DFT results

r²SCAN+D3(BJ) predicts that monoclinic ordered WSe0.75S0.25Te (space group No. 8) has a theoretical band gap of 1.12 eV.

PBEsol predicts that tetragonal ordered Ba0.5Sr0.5MoO4 (space group No. 119) has an average ε_∞ of 3.214, a polarization-averaged long-wavelength refractive index of 1.793 and an optical anisotropy Δn (n_e − n_o) of 0.118.

r²SCAN predicts that tetragonal YScSbAsO8 (space group No. 119) has a volume of 13.0 Å³ per atom.

Experimentally, unstrained ZnGeAs2 (chalcopyrite, I-42d) has a band gap of 1.15 eV (at Γ). LC-ωPBE predicts that chalcopyrite ZnGeAs2 (+1.2% (110) biaxial strain) has a theoretical band gap of 5.61 eV.

PBEsol predicts that LiGaSeS (space group I212121) has a volume of 21.3 Å³ per atom.

r²SCANh gives Zn3Mg2STe4 (space group R3m) a theoretical minimum direct band gap of 1.454 eV.

r²SCAN gives tetragonal YCu3P (space group No. 99) a phonon contribution to the basal-plane electrical resistivity at 300 K of 14.96 uOhm cm, a ρ_c (phonon-limited, 300 K) of 14.32 uOhm cm, a dimensionless electron–phonon coupling λ_el-ph of 0.227 and an electronic mean free path at T = 300 K of 11.70 nm.

PBEsol predicts that wolframite-type ScNbO4 (space group No. 13) (under uniaxial strain of +2% in the [001] direction) has a volume of 11.6 Å³ per atom.